## Mo2S3Se (Pmn21), -3% biaxial strain in the (010) plane
GFN1-xTB (tight binding) results
remark: doubtful: it relaxed to a cell whose proportions differ from the given one's by over 8%
V/N: 18 A^3/atom

## TiW$_{3}$ (#12), under uniaxial strain of -2% in the [010] direction
r²SCAN results
V/N: 16 A^3/atom

## ordered Rb$_{0.5}$K$_{0.5}$Cl (#123), under uniaxial strain of +0.5% in the [100] direction
GGA-PBE results
E$_{strained}$ − E$_{unstrained}$: 0.048 meV atom⁻¹
uniaxial normal stress (compression negative): 0.088 GPa

## TiSnSe$_{2}$Te$_{2}$ (#6)
optB88-vdW results
ΔE$_{f}$: -0.6 eV per atom